Computed values

Compound	Space group	Case	Method	Remark	Electron band mass [m₀]	expt.
Sr2CN2H2	P-3m1	-	mTASK	-	0.81	-
alpha-tin(II) selenide	-	sheared by +3.38% between the [010] and [001] axes	vdW-DF2	-	0.22	-
CaSe3Sn2	Immm	-	SOGGA	doubtful: the gap is so narrow that the bands may be inverted	0.15	-
Bi2Te3	P-3m1	-1% biaxial strain in the (0001) plane	rev-vdW-DF2	-	0.11	unstrained Bi2Te3 (tetradymite, R-3m): electron mass 0.58 m_e (density-of-states)